* tetragonal CrF$_8$Li$_6$ [I4/mmm]: r2SCAN+U (remark: the magnetic order is undecided) maximum atomic magnetic moment μ$_{max}$ 3.08 μB, μ_0M_s 0.33 T, energy change from FM to the most stable non-FM ordering 0.0 meV per magnetic atom